Computed values

Crystal & System & Functional & Remark & Quadrupole coupling C_Q of ¹⁷O [MHz] & Field-gradient asymmetry η \\
\hline
low-density amorphous InGaZnO$_{4}$ (5.24 g/cm³) & O atom (bonded to 2 In and 1 Ga; 2.79 Å from the defect) at an O vacancy holding one H (charge -1; as H on metal; the missing O was bonded to 2 Ga and 1 Zn; nearest metals Zn at 1.5 Å, Ga at 1.7 Å, Ga at 2.1 Å, In at 3.3 Å and In at 3.8 Å) & r2SCAN meta-GGA & such values missed their lab check; a learned potential made the glass; metals trap two of the electrons, and in HSE06 such forms are almost never as stable as charge +1 & 3.62 & 0.89 \\